When Mg on Ti's site next to a vacancy of O in anatase TiO2 (I41/amd) (charge 0) is calculated with r²SCAN (remark: such values missed their lab check), the initial-state O 1s core-level shift ΔEB with respect to the perfect crystal for the atom at 4.1 Å from the defect centre is 0.51 eV.

When the Cl–Ge complex (ClO–GeAl) in alpha-aluminum(III) oxide (charge 0) is calculated with r²SCAN (remark: such values missed their lab check), the initial-state O 1s BE shift vs. the perfect crystal (avg. of 2 atoms, 3.4 Å from defect center) is 0.03 eV, the initial-state O 1s BE shift vs. the perfect crystal (avg. of 2 atoms, 3.7 Å from defect center) is 0.11 eV, the initial-state O 1s core-level shift ΔEB with respect to the perfect crystal for the atom at 4.0 Å from the defect centre is 0.13 eV, the initial-state O 1s core-level shift ΔEB with respect to the perfect crystal for the atom at 4.3 Å from the defect centre is -0.30 eV, the initial-state O 1s core-level shift ΔEB with respect to the perfect crystal for the atom at 4.8 Å from the defect centre is 0.31 eV and the initial-state O 1s core-level shift ΔEB with respect to the perfect crystal for the atom at 5.0 Å from the defect centre is -0.30 eV.

We ran r²SCAN on Sn incorporated on the Mg sublattice (SnMg) in rocksalt magnesium monoxide (charge +2) (remark: such values missed their lab check) and found that its initial-state O 1s BE shift vs. the perfect crystal (avg. of 6 atoms, 2.1 Å from defect center) is 1.96 eV.

When Se incorporated on the O sublattice (SeO) in monoclinic hafnium(IV) oxide (P21/c) (charge +2, on the O site with 3 Hf at 2.04 to 2.14 Å) is calculated with r²SCAN (remark: such values missed their lab check), the initial-state O 1s core-level shift ΔEB with respect to the perfect crystal for the atom at 3.0 Å from the defect centre is 0.34 eV, the initial-state O 1s core-level shift ΔEB with respect to the perfect crystal for the atom at 3.3 Å from the defect centre is 0.23 eV, the O 1s binding energy shift from the defect-free crystal in the initial-state approximation, for one atom 3.4 Å from the defect centre (lower value of 2 site types at this distance) is 0.35 eV, the initial-state ΔEB(O 1s) w.r.t. perfect crystal (one atom at r = 3.4 Å from defect center, higher-valued of 2 site types at this r) is 0.43 eV, the initial-state O 1s core-level shift ΔEB with respect to the perfect crystal for the atom at 3.8 Å from the defect centre is 0.61 eV and the initial-state O 1s core-level shift ΔEB with respect to the perfect crystal for the atom at 4.2 Å from the defect centre is 0.73 eV.

We ran r²SCAN on Sn incorporated on the Ga sublattice (SnGa) in β-gallium sesquioxide (C2/m) (charge +1, on the Ga site with 6 O at 1.94 to 2.07 Å) (remark: such values missed their lab check) and found that its initial-state O 1s BE shift vs. the perfect crystal (avg. of 3 atoms, 2.0 Å from defect center) is 0.77 eV, its initial-state O 1s BE shift vs. the perfect crystal (avg. of 3 atoms, 2.1 Å from defect center) is 0.70 eV and its initial-state O 1s core-level shift ΔEB with respect to the perfect crystal for the atom at 3.4 Å from the defect centre is 0.44 eV.

We ran r²SCAN on Sr on Hf's site in HfZrO4 (Pc) (polar orthorhombic phase, Hf and Zr in alternate (001) planes, charge -2) (remark: such values missed their lab check) and found that its O 1s binding energy shift from the defect-free crystal in the initial-state approximation, for one atom 2.3 Å from the defect centre (lower value of 2 site types at this distance) is -0.83 eV, its initial-state ΔEB(O 1s) w.r.t. perfect crystal (one atom at r = 2.3 Å from defect center, higher-valued of 2 site types at this r) is -0.70 eV, its O 1s binding energy shift from the defect-free crystal in the initial-state approximation, for one atom 2.4 Å from the defect centre (lower value of 2 site types at this distance) is -0.70 eV, its initial-state ΔEB(O 1s) w.r.t. perfect crystal (one atom at r = 2.4 Å from defect center, higher-valued of 2 site types at this r) is -0.64 eV, its initial-state O 1s core-level binding energy shift relative to pristine bulk for an atom 2.5 Å from the defect center (3rd highest value among 3 inequivalent site types at that distance) is -0.75 eV and its initial-state ΔEB(O 1s) w.r.t. perfect crystal (one atom at r = 2.5 Å from defect center, 2nd highest value of 3 site types at this r) is -0.66 eV.

When N on O's site in α-quartz SiO2 (P3221) (charge -1) is calculated with r²SCAN (remark: such values missed their lab check), the initial-state O 1s BE shift vs. the perfect crystal (avg. of 2 atoms, 2.7 Å from defect center) is -1.37 eV, the initial-state O 1s BE shift vs. the perfect crystal (avg. of 4 atoms, 2.8 Å from defect center) is -1.38 eV, the initial-state O 1s BE shift vs. the perfect crystal (avg. of 2 atoms, 3.2 Å from defect center) is -0.85 eV, the O 1s binding energy shift from the defect-free crystal in the initial-state approximation, for one atom 3.4 Å from the defect centre (lower value of 2 site types at this distance) is -0.84 eV and the initial-state ΔEB(O 1s) w.r.t. perfect crystal (one atom at r = 3.4 Å from defect center, higher-valued of 2 site types at this r) is -0.75 eV.

We ran r²SCAN on the Ge–vacancy complex (GeZr–VO) in monoclinic zirconium(IV) oxide (P21/c) (charge 0, on the O site with 3 Zr at 2.05 to 2.16 Å) (remark: such values missed their lab check) and found that its initial-state O 1s core-level shift ΔEB with respect to the perfect crystal for the atom at 5.0 Å from the defect centre is -0.28 eV and its initial-state O 1s core-level shift ΔEB with respect to the perfect crystal for the atom at 5.1 Å from the defect centre is 0.44 eV.

When Si on Zn's site in wurtzite ZnO (P63mc) (charge +2) is calculated with r²SCAN (remark: such values missed their lab check), the initial-state O 1s BE shift vs. the perfect crystal (avg. of 4 atoms, 1.7 Å from defect center) is 1.71 eV and the initial-state O 1s core-level shift ΔEB with respect to the perfect crystal for the atom at 3.2 Å from the defect centre is 0.84 eV.

When the Li–vacancy complex (LiZn–VO) in indium gallium zinc oxide (P2/m) (Ga and Zn ordered in rows, charge +1, on the O site with 1 Zn at 1.98 Å and 3 In at 2.15 to 2.17 Å) is calculated with r²SCAN (remark: such values missed their lab check), the initial-state O 1s core-level shift ΔEB with respect to the perfect crystal for the atom at 3.7 Å from the defect centre is 0.67 eV, the initial-state O 1s core-level shift ΔEB with respect to the perfect crystal for the atom at 4.3 Å from the defect centre is 0.61 eV and the initial-state O 1s core-level shift ΔEB with respect to the perfect crystal for the atom at 4.5 Å from the defect centre is 0.60 eV.

When the C–N complex (CO–NO) in bixbyite diindium trioxide (charge +3) is calculated with r²SCAN (remark: such values missed their lab check), the initial-state O 1s core-level shift ΔEB with respect to the perfect crystal for the atom at 2.0 Å from the defect centre is 1.08 eV, the initial-state O 1s core-level shift ΔEB with respect to the perfect crystal for the atom at 2.1 Å from the defect centre is 2.61 eV, the initial-state O 1s core-level shift ΔEB with respect to the perfect crystal for the atom at 2.8 Å from the defect centre is 1.25 eV, the initial-state O 1s core-level shift ΔEB with respect to the perfect crystal for the atom at 3.1 Å from the defect centre is 2.67 eV, the initial-state O 1s core-level shift ΔEB with respect to the perfect crystal for the atom at 3.5 Å from the defect centre is 1.22 eV and the initial-state O 1s core-level shift ΔEB with respect to the perfect crystal for the atom at 3.8 Å from the defect centre is 1.07 eV.

When C incorporated on the N sublattice (CN) in sinoite (disilicon dinitride oxide) (charge +1) is calculated with r²SCAN (remark: such values missed their lab check), the initial-state O 1s core-level shift ΔEB with respect to the perfect crystal for the atom at 2.7 Å from the defect centre is 0.98 eV, the N 1s XPS BE shift vs. pristine bulk in the initial-state approximation (single atom 2.8 Å from the defect centre, 4th highest in value of 4 environments at this distance) is 0.60 eV, the initial-state N 1s core-level binding energy shift relative to pristine bulk for an atom 2.8 Å from the defect center (3rd highest value among 4 inequivalent site types at that distance) is 0.68 eV, the initial-state ΔEB(N 1s) w.r.t. perfect crystal (one atom at r = 2.8 Å from defect center, 2nd highest value of 4 site types at this r) is 1.06 eV, the initial-state N 1s BE shift vs. pristine bulk (one atom at 2.8 Å from the defect center, highest-valued of 4 distinct environments there) is 1.19 eV and the O 1s binding energy shift from the defect-free crystal in the initial-state approximation, for one atom 2.8 Å from the defect centre (lower value of 2 site types at this distance) is 0.86 eV.

When a H interstitial (H_i) in alpha-quartz germanium(IV) oxide (P3121) (charge +1) is calculated with r²SCAN (remark: such values missed their lab check), the initial-state O 1s core-level shift ΔEB with respect to the perfect crystal for the atom at 3.4 Å from the defect centre is 0.91 eV, the initial-state Ge 2p core-level shift ΔEB with respect to the perfect crystal for the atom at 3.4 Å from the defect centre is 0.53 eV and the initial-state O 1s core-level shift ΔEB with respect to the perfect crystal for the atom at 3.7 Å from the defect centre is 0.90 eV.

We ran r²SCAN on the F–vacancy complex (FO–VO) in cubic yttrium sesquioxide (Ia-3) (charge +1) (remark: such values missed their lab check) and found that its initial-state O 1s core-level shift ΔEB with respect to the perfect crystal for the atom at 3.4 Å from the defect centre is 0.38 eV, its initial-state O 1s core-level binding energy shift relative to pristine bulk for an atom 3.5 Å from the defect center (3rd highest value among 3 inequivalent site types at that distance) is 0.29 eV, its initial-state ΔEB(O 1s) w.r.t. perfect crystal (one atom at r = 3.5 Å from defect center, 2nd highest value of 3 site types at this r) is 0.35 eV, its initial-state O 1s BE shift vs. pristine bulk (one atom at 3.5 Å from the defect center, highest-valued of 3 distinct environments there) is 0.45 eV, its O 1s binding energy shift from the defect-free crystal in the initial-state approximation, for one atom 4.2 Å from the defect centre (lower value of 2 site types at this distance) is 0.25 eV and its initial-state ΔEB(O 1s) w.r.t. perfect crystal (one atom at r = 4.2 Å from defect center, higher-valued of 2 site types at this r) is 0.33 eV.